Calculated properties

crystal & system & method & remark & portion of the band attributable to the stated motion [%] \\
\hline
α-cristobalite SiO2(101) with a single-silanol density of 4.9 nm⁻² & band of the bend of OH bonded to Si (the higher in wavenumber of 2 such; one mode per cell) at the reacting site after the step Ru(chd)(CO)3 → Ru(chd)(CO)2* + CO (chd = 1,3-cyclohexadiene), supercell cross-section 1.6 nm² & r2SCAN+rVV10 & the product may have lower forms & 76 \\